First-principles data

When magnesium gallium oxide (Mg2Ga2O5) (P63/mmc, no. 194) (constrained to the Mg2In2O5 lattice) is calculated with SCAN, the effective mass of electrons is 0.24 m_e.
When thallium iron selenide (Tl2FeSe2) (Ibam, no. 72) is calculated with HISS (remark: not the ground state), the computed energy band gap is 1.6 eV.